Simulation summary

| compound | space group | system | method | result |
|---|---|---|---|---|
| vanadium palladium copper phosphide VPdCuP2 | P21/m | - | r2SCAN+rVV10 | ΔEf -0.40 eV/atom |
| intermetallic Zr3NbFe8(100) | P-4m2 | - | r2SCAN+rVV10 | surface energy γ 2.81 J m-2 |
| FeIn2SiSe6 | P-1 | - | r2SCAN+rVV10 | density 5.35 g/cm3; decomposition energy (negative if stable) 89 meV per atom; cohesion energy 3.61 eV/atom |
| potassium copper tungsten sulfide KCuWS4 | I-4 | - | r2SCAN meta-GGA | V/N 25.3 Å3/atom |
| pyrite-type ZnO2 | - | - | r2SCAN+U | net magnetic moment μ 0.00 Bohr magnetons per atom |
| Cu2C | R-3m | - | r2SCAN meta-GGA | V/N 10.9 Å3/atom |
| magnesium niobium nitride Mg2NbN3 | I4/m | - | r2SCAN meta-GGA | ε∞ 4.59; minimum optical phonon frequency at q = 0 106 cm^-1; highest phonon frequency at Γ with the non-analytical term correction 951 cm^-1 |
| terbium zirconium vanadium oxide TbZrVO6 | P-1 | - | r2SCAN meta-GGA | density 6.24 g/cm3; decomposition energy (negative if stable) 53 meV per atom |
| strontium titanium vanadium nitride Sr3Ti2VN6 | P4/nmm | double counting: fixed, bands: pbesol, kelvin: 600 | PBEsol+DMFT at 600 K with a fixed double counting, paramagnetic | DMFT gap in the paramagnetic phase 0.0 eV; DMFT quasiparticle mass enhancement m*/mb 3.47; Sommerfeld coefficient γ per formula unit from DMFT 31.4 mJ/(mol K²); largest PM-state long-lived site magnetic moment along one axis calculated with DMFT 0.85 Bohr magnetons; largest single-axis instantaneous local moment from dynamical mean-field theory 1.71 Bohr magnetons |
| tin molybdenum oxide Sn2MoO7 | P-1 | - | r2SCAN+rVV10 | net magnetic moment μ 0.00 Bohr magnetons per atom |
| YMn2AlGe | I4mm | - | r2SCAN meta-GGA | calculated band gap 0.00 eV |
| CaCdAlAsS2 | R3m | - | r2SCAN+rVV10 | ΔEf -1.27 eV/atom |